Computed values

With r2SCAN+rVV10, we obtain for La₂SiN₂S₂ [P-1, triclinic] a formation energy per atom of -2.01 eV atom⁻¹.

Calculations on germanous oxide (GeO) [Pmn2₁, orthorhombic] (without spin polarization) with r2SCAN+rVV10 yield a formation energy per atom of -1.22 eV atom⁻¹. As measured, GeO (phase not stated) has a formation enthalpy of -62.6 kcal/mol, or -1.36 eV/atom (298.15 K, brown form).

Calculations on TiRu₃B₂ [Pnma, orthorhombic] with r2SCAN yield a formation energy per atom of -0.50 eV atom⁻¹.

Calculations on FePd₃GaAl₃ [R3m, rhombohedral] with r2SCAN yield a formation energy per atom of -0.64 eV atom⁻¹.

Calculations on WSi₂O₇ [C2, monoclinic] with r2SCAN+rVV10 yield a formation energy per atom of -2.74 eV atom⁻¹.

Calculations on PdRuMoO₆ [P-1, triclinic] with r2SCAN yield a formation energy per atom of -1.38 eV atom⁻¹.

With r2SCAN, we obtain for Fe₃Co₃Ga₂ [Amm2, orthorhombic] a formation energy per atom of -0.13 eV atom⁻¹.

Calculations on LaCo₂Cu₃ [P6/mmm, hexagonal] with r2SCAN yield a formation energy per atom of 0.05 eV atom⁻¹.

With r2SCAN+U, we obtain for GaTiO₃ [P-31m, trigonal] a formation energy per atom of -2.68 eV atom⁻¹.

With r2SCAN+rVV10, we obtain for Zn₂ZrTiTe₆ [Pm, monoclinic] a formation energy per atom of -0.74 eV atom⁻¹.

With r2SCAN+rVV10, we obtain for LaBiRuO₅ [Imm2, orthorhombic] a formation energy per atom of -2.03 eV atom⁻¹.

Calculations on GaRhF6 [P-31m] with r2SCAN yield a formation energy per atom of -2.15 eV atom⁻¹.

With r2SCAN, we obtain for TaBeB [P63/mmc] a formation energy per atom of -0.71 eV atom⁻¹.

Calculations on FeScAlCrTe₆ [Cm, monoclinic] with r2SCAN+rVV10 yield a formation energy per atom of -0.56 eV atom⁻¹.

With r2SCAN, we obtain for ordered Ba₀.₅Ca₀.₅S [R-3m, rhombohedral] a formation energy per atom of -2.39 eV atom⁻¹.

With HSE06, we obtain for Sr2ON2 [I41/amd] a formation energy per atom of -1.33 eV atom⁻¹.